First-principles data

tetragonal TaRhIrAl (#119) by r2SCAN meta-GGA -> principal EFG component Vzz at the Ta site -3.97 ×10²¹ V/m², magnitude of CQ(Ta) 304 MHz, highest zero-field quadrupole resonance frequency of the Ta nuclei 65.2 MHz
SrPdPtGe2 (P4/nmm) by r2SCAN meta-GGA -> principal EFG component Vzz at the Pt site -1.65 ×10²¹ V/m², asymmetry parameter η of the Pt EFG tensor 0.00
orthorhombic K3OsN3 (#63) by r2SCAN meta-GGA -> principal EFG component Vzz at the Os site 63.8 ×10²¹ V/m², asymmetry parameter η of the Os EFG tensor 0.17, magnitude of CQ(Os) 1327 MHz, highest zero-field quadrupole resonance frequency of the Os nuclei 667 MHz
CuAuSb4 (P21/c) by r2SCAN meta-GGA -> principal EFG component Vzz at the Au site -1.63 ×10²¹ V/m², asymmetry parameter η of the Au EFG tensor 0.68
tetragonal Ti4IrSb2 (#140) by r2SCAN meta-GGA -> principal EFG component Vzz at the Ir site -15.9 ×10²¹ V/m², asymmetry parameter η of the Ir EFG tensor 0.00
tetragonal LaAu2GaAl (#119) by r2SCAN meta-GGA -> principal EFG component Vzz at the Au site -1.31 ×10²¹ V/m², asymmetry parameter η of the Au EFG tensor 0.99
orthorhombic NbPdPt2 (#59) by r2SCAN meta-GGA -> principal EFG component Vzz at the Pt site -3.52 ×10²¹ V/m², asymmetry parameter η of the Pt EFG tensor 0.17
BaPtZn (P63/mmc) by r2SCAN meta-GGA -> principal EFG component Vzz at the Pt site 20.1 ×10²¹ V/m², asymmetry parameter η of the Pt EFG tensor 0.00
rhombohedral BaAu6Al (#166) by r2SCAN meta-GGA -> principal EFG component Vzz at the Au site -12.2 ×10²¹ V/m², asymmetry parameter η of the Au EFG tensor 0.17
orthorhombic Cu4Au (#71) by r2SCAN meta-GGA -> principal EFG component Vzz at the Au site -12.0 ×10²¹ V/m², asymmetry parameter η of the Au EFG tensor 0.99, magnitude of CQ(Au) 159 MHz, highest zero-field quadrupole resonance frequency of the Au nuclei 91.7 MHz
MnAu2Br6 (C2/c) by r2SCAN+U+rVV10 -> principal EFG component Vzz at the Au site 16.0 ×10²¹ V/m², asymmetry parameter η of the Au EFG tensor 0.69
MgPt2Ga (I4/mmm) by r2SCAN meta-GGA -> principal EFG component Vzz at the Pt site 15.5 ×10²¹ V/m², asymmetry parameter η of the Pt EFG tensor 0.00
monoclinic Sr6IrCu (#12) by r2SCAN+rVV10 -> principal EFG component Vzz at the Ir site 1.31 ×10²¹ V/m², asymmetry parameter η of the Ir EFG tensor 0.35, magnitude of CQ(Ir) 25.9 MHz, highest zero-field quadrupole resonance frequency of the Ir nuclei 13.2 MHz
tetragonal NiIrZn2 (#123) by r2SCAN meta-GGA -> principal EFG component Vzz at the Ir site -1.50 ×10²¹ V/m², asymmetry parameter η of the Ir EFG tensor 0.00
tetragonal Hf2MnIr (#123) by r2SCAN meta-GGA -> principal EFG component Vzz at the Hf site 0.87 ×10²¹ V/m², magnitude of CQ(Hf) 71.3 MHz, highest zero-field quadrupole resonance frequency of the Hf nuclei 15.3 MHz
rhombohedral Pd3AuBi8 (#148) by r2SCAN+rVV10 -> principal EFG component Vzz at the Au site 0.56 ×10²¹ V/m², asymmetry parameter η of the Au EFG tensor 0.00
tetragonal HgCo(SeCN)4 (#82) by r2SCAN meta-GGA -> principal EFG component Vzz at the Hg site 3.36 ×10²¹ V/m², asymmetry parameter η of the Hg EFG tensor 0.00, magnitude of CQ(Hg) 31.4 MHz, highest zero-field quadrupole resonance frequency of the Hg nuclei 15.7 MHz
tetragonal Mg3RhAu2 (#123) by r2SCAN meta-GGA -> principal EFG component Vzz at the Au site -6.50 ×10²¹ V/m², asymmetry parameter η of the Au EFG tensor 0.00, magnitude of CQ(Au) 86.0 MHz, highest zero-field quadrupole resonance frequency of the Au nuclei 43.0 MHz
rhombohedral IrPt2Au (#166) by r2SCAN meta-GGA -> principal EFG component Vzz at the Au site 0.42 ×10²¹ V/m², asymmetry parameter η of the Au EFG tensor 0.00, magnitude of CQ(Au) 5.52 MHz, highest zero-field quadrupole resonance frequency of the Au nuclei 2.76 MHz
SrIrSb (Pnma) by r2SCAN meta-GGA -> principal EFG component Vzz at the Ir site 16.8 ×10²¹ V/m², asymmetry parameter η of the Ir EFG tensor 0.19
orthorhombic Y5RhAu2 (#55) by r2SCAN meta-GGA -> principal EFG component Vzz at the Au site -27.6 ×10²¹ V/m², asymmetry parameter η of the Au EFG tensor 0.43, magnitude of CQ(Au) 365 MHz, highest zero-field quadrupole resonance frequency of the Au nuclei 188 MHz
tetragonal Ba2AuIn3Al4 (#115) by r2SCAN meta-GGA -> principal EFG component Vzz at the Au site -11.3 ×10²¹ V/m², asymmetry parameter η of the Au EFG tensor 0.00
monoclinic Ca2Au2Ge (#15) by r2SCAN meta-GGA -> principal EFG component Vzz at the Au site 41.5 ×10²¹ V/m², asymmetry parameter η of the Au EFG tensor 0.33
Sc3PtIn2 (Cmmm) by r2SCAN meta-GGA -> principal EFG component Vzz at the Pt site -13.5 ×10²¹ V/m², asymmetry parameter η of the Pt EFG tensor 0.64